Calculated properties

Within r2SCAN meta-GGA, a (100) slab of NbWMo2 [Immm, no. 71] (6.3 Å thick) is found to have an average nearest-neighbor distance ⟨dNN⟩ of 2.562 angstrom, a z_max − z_min of the slab's atomic positions of 4.858 angstrom and a minimum distance between any two atoms of 2.453 angstrom.

A (010)-cut slab of IrRhAl4 (thickness: approx. 7 Å, indexing: ordered cell, substitution: Pt for outermost Al) was studied in GGA-PBEsol, where its average nearest-neighbor distance ⟨dNN⟩ equals 2.492 angstrom, its height difference Δz between the highest and lowest atoms equals 5.262 angstrom and its substituent–host nearest-neighbor distance in the film equals 2.462 angstrom.

A (11-20) slab of Cs4ZnAs2 [R-3m, no. 166] (12.3 Å thick) was studied in HSE06 hybrid DFT, where its average nearest-neighbor distance ⟨dNN⟩ equals 3.035 angstrom, its z_max − z_min of the slab's atomic positions equals 9.836 angstrom and its minimum distance between any two atoms equals 2.311 angstrom.

Within r2SCAN meta-GGA, the (110) surface of ZrV4Ru5 [P4/mmm] (6.3 Å film) is found to have an average nearest-neighbor distance ⟨dNN⟩ of 2.520 angstrom, a z_max − z_min of the slab's atomic positions of 4.774 angstrom and a minimum distance between any two atoms of 2.443 angstrom.

A (110) slab of Ni2AgSi [P4/mmm, no. 123] (7.7 Å thick) was studied in r2SCAN meta-GGA, where its average nearest-neighbor distance ⟨dNN⟩ equals 2.389 angstrom, its z_max − z_min of the slab's atomic positions equals 5.959 angstrom and its minimum distance between any two atoms equals 2.241 angstrom.

The (001) surface of SrNi4P2 [P42/mnm] (8.7 Å film) was studied in r2SCAN meta-GGA, where its average nearest-neighbor distance ⟨dNN⟩ equals 2.338 angstrom, its z_max − z_min of the slab's atomic positions equals 8.118 angstrom and its minimum distance between any two atoms equals 2.169 angstrom.

A (100) slab of YAu2Al2 [I4/mmm, no. 139] (8.2 Å thick) was studied in r2SCAN meta-GGA, where its average nearest-neighbor distance ⟨dNN⟩ equals 2.634 angstrom, its z_max − z_min of the slab's atomic positions equals 6.297 angstrom and its minimum distance between any two atoms equals 2.513 angstrom.

A (110) slab of Rb3As2 [C2/c, no. 15] (6.3 Å thick) was studied in r2SCAN meta-GGA, where its average nearest-neighbor distance ⟨dNN⟩ equals 3.023 angstrom, its z_max − z_min of the slab's atomic positions equals 4.654 angstrom and its minimum distance between any two atoms equals 2.461 angstrom.